First-principles data

clean monoclinic HfO2(-111) surface, Se atom (in HSe; bonded to H, and to 2 Hf of the surface) of reacted H2Se (split into HSe (on Hf) and H (on O)), coverage 0.76 per nm² / HSE06 ΔSCF on r2SCAN+rVV10 geometries (remark: its lab check passed, but had no case like this; its calibration, in a metal, may not carry over; other products may be lower) / BE(Se 3d5/2) relative to E_vac of the surface prior to adsorption (single-line experimental calibration) 59.55 eV